compound & symmetry & functional & remark & result \\
\hline
Ca1 Rh1 Sn3 & I4mm & r2SCAN & - & volumetric mass density 6.645 g/cm^3; average nearest-neighbour interatomic distance 2.740 Å; lattice constant a 4.752 Å; c-axis lattice parameter 11.05 Å; first-shell ⟨d⟩ at the Sn site 2.800 Å \\
La1 Se6 Sr2 Ta1 & R$\bar{3}$ & r2SCAN & - & volumetric mass density 5.345 g/cm^3; average nearest-neighbour interatomic distance 2.724 Å; lattice constant a 7.603 Å; c-axis lattice parameter 18.04 Å; average Sr-site bond length (6 nearest neighbors) 3.158 Å \\
Cr3 Fe1 W2 & Amm2 & r2SCAN & - & volumetric mass density 12.33 g/cm^3; average nearest-neighbour interatomic distance 2.535 Å; lattice constant a 4.206 Å; lattice parameter b 4.220 Å; c-axis lattice parameter 8.796 Å; average Fe-site bond length (14 nearest neighbors) 2.735 Å \\
S8 Ti1 V2 Zr1 & C2/m & r2SCAN+D3(BJ) & - & volumetric mass density 3.606 g/cm^3; average nearest-neighbour interatomic distance 2.403 Å; lattice constant a 11.42 Å; lattice parameter b 6.799 Å; c-axis lattice parameter 8.196 Å; β (conventional cell) 134.0 ° \\
Cu3 Sb2 Y1 & P$\bar{3}$m1 & r2SCAN & - & volumetric mass density 7.593 g/cm^3; average nearest-neighbour interatomic distance 2.698 Å; lattice constant a 4.299 Å; c-axis lattice parameter 7.147 Å; average Sb-site bond length (3 nearest neighbors) 2.616 Å \\
C1 N2 Ta1 Zr2 & I4mm & r2SCAN & - & volumetric mass density 9.429 g/cm^3; average nearest-neighbour interatomic distance 2.234 Å; lattice constant a 3.222 Å; c-axis lattice parameter 13.69 Å; average Ta-site bond length (6 nearest neighbors) 2.258 Å \\
Al1 Ru2 & P$\bar{3}$m1 & PBEsol & not the ground state & volumetric mass density 9.390 g/cm^3; average nearest-neighbour interatomic distance 2.592 Å; lattice constant a 4.245 Å; c-axis lattice parameter 5.193 Å; average Ru-site bond length (14 nearest neighbors) 2.771 Å \\
O9 Sr3 W2 & R$\bar{3}$m & HSE06 & - & volumetric mass density 7.152 g/cm^3; average nearest-neighbour interatomic distance 2.041 Å; lattice constant a 5.553 Å; c-axis lattice parameter 20.20 Å; average Sr-site bond length (12 nearest neighbors) 2.781 Å \\
Sn2O3 & R-3 & PBEsol & - & volumetric mass density 5.533 g/cm^3; average nearest-neighbour interatomic distance 2.090 Å; lattice constant a 5.354 Å; c-axis lattice parameter 20.71 Å; average distance from Sn to its 3 nearest neighbors 2.114 Å \\
P6 Re2 V3 W1 & P$\bar{3}$1m & r2SCAN & - & volumetric mass density 9.106 g/cm^3; average nearest-neighbour interatomic distance 2.389 Å; lattice constant a 5.488 Å; c-axis lattice parameter 6.256 Å; average distance from W to its 6 nearest neighbors 2.444 Å; average distance from Re to its 6 nearest neighbors 2.438 Å \\
Rh2 Ta1 Zn1 & P4/mmm & r2SCAN & - & volumetric mass density 12.88 g/cm^3; average nearest-neighbour interatomic distance 2.649 Å; lattice constant a 2.970 Å; c-axis lattice parameter 6.605 Å; average Ta-site bond length (12 nearest neighbors) 2.802 Å \\
Au1 In1 Zn1 & F$\bar{4}$3m & r2SCAN & - & volumetric mass density 10.02 g/cm^3; average nearest-neighbour interatomic distance 2.728 Å; lattice constant a 6.301 Å; average Au-site bond length (8 nearest neighbors) 2.728 Å \\
Pb1 Sn4 & I4/m & r2SCAN & - & volumetric mass density 8.027 g/cm^3; average nearest-neighbour interatomic distance 3.347 Å; lattice constant a 7.699 Å; c-axis lattice parameter 4.761 Å; average Sn-site bond length (12 nearest neighbors) 3.413 Å \\
Ge1 Mo1 & P2$_{1}$3 & PBEsol & - & volumetric mass density 9.269 g/cm^3; average nearest-neighbour interatomic distance 2.484 Å; lattice constant a 4.943 Å; average Mo-site bond length (13 nearest neighbors) 2.828 Å \\
NbIr2 & Cmcm & r2SCAN & - & volumetric mass density 17.24 g/cm^3; average nearest-neighbour interatomic distance 2.727 Å; lattice constant a 8.442 Å; lattice parameter b 4.930 Å; c-axis lattice parameter 4.418 Å; average Ir-site bond length (12 nearest neighbors) 2.780 Å \\
Ti2Mo2Se5Te3 & P3m1 & r2SCAN+rVV10 & - & volumetric mass density 6.306 g/cm^3; average nearest-neighbour interatomic distance 2.595 Å; lattice constant a 3.478 Å; c-axis lattice parameter 26.78 Å; average Ti-site bond length (6 nearest neighbors) 2.644 Å \\